Simulation summary

With PET-MAD-S 1.6 (machine-learned potential), we obtain for SrMgSe2 (R-3m) (-2.25% isotropic strain within the (0001) plane) an energy relative to the unstrained structure of 8.800 meV/atom and an average in-plane stress (σxx + σyy)/2 (tensile > 0) of -2.569 GPa.
Calculations on InGaAs2 (P3m1) (+0.8% biaxial strain in the (0001) plane) with MACE-MPA-0 (machine-learned potential) yield an energy relative to the unstrained structure of 1.191 meV/atom and an average in-plane stress (σxx + σyy)/2 (tensile > 0) of 0.876 GPa.
Calculations on Ge3N2P2 (Pm) (+2% biaxial (001) strain at constant perpendicular cell length) with DFT-PBE (remark: doubtful) yield an energy relative to the unstrained structure of 8.037 meV/atom.
Calculations on Bi2Te (P-3m1) (-0.75% isotropic strain within the (0001) plane) with DFT (LDA) yield an energy relative to the unstrained structure of 0.358 meV/atom and an average in-plane stress (σxx + σyy)/2 (tensile > 0) of -0.364 GPa.
With MACE-MPA-0 (machine-learned potential), we obtain for Ga8P3NAs4 (R3m) (+1.5% isotropic strain within the (0001) plane) an energy relative to the unstrained structure of 4.400 meV/atom and an average in-plane stress (σxx + σyy)/2 (tensile > 0) of 2.208 GPa.
With DFT-PBEsol, we obtain for Na6SiWO8 (P2) (-0.5% isotropic strain within the (100) plane) an energy relative to the unstrained structure of 0.259 meV/atom and an average in-plane stress (σxx + σyy)/2 (tensile > 0) of -0.700 GPa.
With EAM (force field), we obtain for NiAg (R-3m) (+1% uniaxial strain along [0001]) an energy relative to the unstrained structure of 0.648 meV/atom and an applied uniaxial stress (σ > 0 for tension) of 1.444 GPa.
With PET-OMAD-S (machine-learned potential), we obtain for K3BiNb2O9 (P4mm) (+1.2% isotropic strain within the (001) plane) an energy relative to the unstrained structure of 4.286 meV/atom and an average in-plane stress (σxx + σyy)/2 (tensile > 0) of 4.144 GPa.
With DFT-PBE, we obtain for NaRb3H4 (Pmmm) (+0.5% strain applied along the [010] axis) an energy relative to the unstrained structure of -0.062 meV/atom and an applied uniaxial stress (σ > 0 for tension) of 0.125 GPa.
Calculations on MoAl5 (P6322) (-1% strain applied along the [0001] axis) with EAM (force field) yield an energy relative to the unstrained structure of 0.411 meV/atom and an applied uniaxial stress (σ > 0 for tension) of -0.786 GPa.
Calculations on w-BN (+2% isotropic strain within the (0001) plane) with DFT (LDA) yield an energy relative to the unstrained structure of 15.42 meV/atom and an average in-plane stress (σxx + σyy)/2 (tensile > 0) of 20.56 GPa.
With GFN1-xTB (tight binding), we obtain for Pb3SnTe4 (P4/mmm) (+2.4% isotropic strain within the (001) plane) an energy relative to the unstrained structure of 31.53 meV/atom and an average in-plane stress (σxx + σyy)/2 (tensile > 0) of 6.826 GPa.
With Stillinger-Weber (force field), we obtain for 6H-ZnSe (P63mc) (+3% uniaxial strain along [1-100]) an energy relative to the unstrained structure of 4.912 meV/atom and an applied uniaxial stress (σ > 0 for tension) of 2.408 GPa.
With MACE-MPA-0 (machine-learned potential), we obtain for Ti4CrC5 (R-3m) (-1.5% biaxial (0001) strain at constant perpendicular cell length) an energy relative to the unstrained structure of 9.486 meV/atom and an average in-plane stress (σxx + σyy)/2 (tensile > 0) of -10.82 GPa.
With DFT-PBEsol, we obtain for Hf3ZrO8 (P1) (+1% isotropic strain within the (001) plane) an energy relative to the unstrained structure of 2.774 meV/atom and an average in-plane stress (σxx + σyy)/2 (tensile > 0) of 4.370 GPa.
Calculations on a sheet of MoSe2 (+3% biaxial strain in its plane) with revPBE yield an energy relative to the unstrained structure of 21.42 meV/atom and an avg. in-plane σ2D (tension > 0) of 3.469 N/m.